Simulation summary

PBEsol run on La8SbP3Te4 (space group R-3m), neutral Te vacancy (site 1 of 2), 32-atom supercell finished: mean density of states in a window of roughly ±0.4 eV centred on E_F = 0.512 states/eV per atom
r2SCAN+rVV10 run on Co8Ge (space group I4/mmm) finished: mean density of states in a window of roughly ±0.4 eV centred on E_F = 0.772 states/eV per atom, electron spin polarization in an energy window around E_F = -63.27 %, largest atomic spin magnetic moment = 1.869 μB